Simulation summary

According to HSE06, ordered Mg0.2Zn0.8S (R3m) has a CBM effective mass of 0.21 m0.
According to r²SCAN, SrGe2Te3 (P-3m1) has a CBM effective mass of 0.22 m0.
According to r²SCAN+D3(BJ), GaAsSiSe (P3m1) (remark: doubtful) has a CBM effective mass of 0.44 m0.
At the AK13 level, the barium gallium tantalum oxide Ba2GaTaO6 (Fm-3m) (remark: doubtful) shows a CBM effective mass of 1.51 m0.
According to TASK, Ca3La3As2PS3 (Cm) (remark: doubtful) has a CBM effective mass of 0.39 m0.
According to PBEsol, the calcium zirconium titanium nitride Ca3Zr2TiN6 (C2/m) (remark: doubtful: the gap is so narrow that the bands may be inverted) has a CBM effective mass of 0.24 m0.
At the PBEsol level, ZnSc2SeS3 (Cm) (remark: doubtful: two programs disagree under PBEsol) shows a CBM effective mass of 1.39 m0.
At the HISS level, Cd3HgSeTe3 (R3m) shows a CBM effective mass of 0.09 m0.
At the r²SCAN level, IrAsS (Pca21) shows a CBM effective mass of 0.63 m0.
According to WC, the potassium sodium vanadium selenide KNa2VSe4 (I-42m) has a CBM effective mass of 0.92 m0.
According to HSE06, the sodium scandium indium chloride NaScIn2Cl6 (R3) (remark: doubtful) has a CBM effective mass of 1.53 m0.
According to r²SCAN, CsScS2 (C2/c) has a CBM effective mass of 1.46 m0.